| crystal | system | functional | remark | result |
|---|---|---|---|---|
| amorphous In2O3 | H atom (neighbours In at 1.92 Å (which has 5 O), In at 2.11 Å (5 O); nearest O at 2.65 and 2.67 Å) at an O vacancy holding one H (charge 0; as H on metal; the missing O was bonded to 4 In; nearest metals In at 2.4 Å, In at 2.5 Å, In at 2.5 Å, In at 2.5 Å and In at 2.6 Å) | LAK on r²SCAN geometries | not checked against measurements; a learned potential made the glass; it may ionize in a larger cell; this form is never the stable one in HSE06 | ¹H Fermi contact hyperfine coupling 75.6 MHz; principal value of A(¹H) with the smallest magnitude 73.0 MHz; ¹H A-tensor principal value (middle by absolute value) 73.6 MHz; principal value of A(¹H) with the largest magnitude 80.2 MHz |
| amorphous InGaZnO4 of low density (5.24 g/cm³) | H atom (neighbours Ga at 1.53 Å (which has 3 O), Zn at 2.08 Å (3 O); nearest O at 2.12 and 2.71 Å) at an O vacancy with one H 3.9 Å away (charge 0; as H on metal; the missing O was bonded to 1 In, 2 Ga and 1 Zn; the metals nearest to the vacant site are In at 2.0 Å, Zn at 2.3 Å, Zn at 2.4 Å, In at 2.6 Å and Zn at 3.5 Å) | r2SCAN meta-GGA | not checked against measurements; a learned potential made the glass; it may ionize in a larger cell; this form is never the stable one in HSE06 | ¹H Fermi contact hyperfine coupling 11.5 MHz; principal value of A(¹H) with the smallest magnitude 10.0 MHz; ¹H A-tensor principal value (middle by absolute value) 10.7 MHz; principal value of A(¹H) with the largest magnitude 13.8 MHz |
| amorphous Ga-Zn oxide (Ga:Zn = 5:1) | H that isn't a hydroxyl's at an O vacancy holding one H (charge 0; with one electron trapped on metals) | HSE06 on r²SCAN geometries | not checked against measurements; a learned potential made the glass; such forms are almost never the stable ones; some sites may ionize in a larger cell; some sites aren't minima in HSE06 | ¹H A_iso, averaged over the 8 sites where it is bonded to 1 Ga and 1 Zn 98 MHz |
| amorphous In-Ga mixed oxide with a molar In-to-Ga ratio of 1:5 | H atom (neighbours Ga at 1.63 Å (which has 3 O), In at 2.36 Å (5 O); nearest O at 2.60 and 2.65 Å) at an O vacancy holding one H (charge 0; as H on metal; the missing O was bonded to 1 In and 2 Ga; nearest metals Ga at 1.8 Å, Ga at 2.2 Å, In at 2.2 Å, Ga at 2.9 Å and Ga at 3.3 Å) | HSE06 on r²SCAN geometries | not checked against measurements; a learned potential made the glass; it may ionize in a larger cell; this form is never the stable one in HSE06 | ¹H Fermi contact hyperfine coupling 3.5 MHz; principal value of A(¹H) with the smallest magnitude 2.3 MHz; ¹H A-tensor principal value (middle by absolute value) 2.5 MHz; principal value of A(¹H) with the largest magnitude 5.7 MHz |
| amorphous Ga-Zn mixed oxide with a molar Ga-to-Zn ratio of 1:5 | H atom (neighbours Zn at 1.64 Å (which has 2 O), Zn at 2.25 Å (4 O); nearest O at 2.83 and 2.85 Å) at an O vacancy holding one H (charge 0; as H on metal; the missing O was bonded to 4 Zn; nearest metals Zn at 1.9 Å, Zn at 2.0 Å, Zn at 2.1 Å, Zn at 2.4 Å and Zn at 3.6 Å) | HSE06 on r²SCAN geometries | not checked against measurements; a learned potential made the glass; this form is never the stable one in HSE06 | ¹H Fermi contact hyperfine coupling 72.4 MHz; principal value of A(¹H) with the smallest magnitude 69.8 MHz; ¹H A-tensor principal value (middle by absolute value) 70.6 MHz; principal value of A(¹H) with the largest magnitude 76.8 MHz |
| amorphous In-Zn mixed oxide with a molar In-to-Zn ratio of 5:1 | H atom (neighbours In at 1.82 Å (which has 6 O), In at 2.24 Å (4 O), In at 2.26 Å (5 O); nearest O at 2.27 and 2.41 Å) at an O vacancy with one H 2.3 Å away (charge 0; as H on metal; the missing O was bonded to 3 In; the metals nearest to the vacant site are In at 1.9 Å, In at 2.1 Å, In at 2.2 Å, In at 2.9 Å and In at 3.3 Å) | HSE06 on r²SCAN geometries | not checked against measurements; a learned potential made the glass; it may ionize in a larger cell; this form is never the stable one in HSE06 | ¹H Fermi contact hyperfine coupling 74.4 MHz; principal value of A(¹H) with the smallest magnitude 71.6 MHz; ¹H A-tensor principal value (middle by absolute value) 72.6 MHz; principal value of A(¹H) with the largest magnitude 79.1 MHz |
| amorphous In-Zn mixed oxide with a molar In-to-Zn ratio of 1:5 | H that isn't a hydroxyl's at an O vacancy holding one H (charge 0; with one electron trapped on metals) | r2SCAN meta-GGA | not checked against measurements; a learned potential made the glass; such forms are almost never the stable ones; most sites may ionize in a larger cell; some sites aren't minima in HSE06; some sites have a separate and much higher structure than the next lower charge's | A_iso(¹H) (avg. of 9 sites) 65 MHz; min a_iso(¹H) over 9 sites 3.0 MHz; highest ¹H isotropic hyperfine coupling A_iso among 9 sites 136 MHz; standard deviation (1σ) of the ¹H isotropic hyperfine coupling constant over 9 sites 44 MHz |
| amorphous In-Ga mixed oxide with a molar In-to-Ga ratio of 3:1 | H atom (neighbours Ga at 1.68 Å (which has 4 O), In at 1.88 Å (4 O); nearest O at 2.43 and 2.44 Å) at an O vacancy with one H 3.4 Å away (charge 0; as H on metal; the missing O was bonded to 2 In and 1 Ga; the metals nearest to the vacant site are In at 2.0 Å, In at 2.1 Å, In at 3.4 Å, In at 3.5 Å and In at 3.7 Å) | HSE06 on r²SCAN geometries | not checked against measurements; a learned potential made the glass; this form is never the stable one in HSE06 | ¹H Fermi contact hyperfine coupling 9.5 MHz; principal value of A(¹H) with the smallest magnitude 8.1 MHz; ¹H A-tensor principal value (middle by absolute value) 8.3 MHz; principal value of A(¹H) with the largest magnitude 12.1 MHz |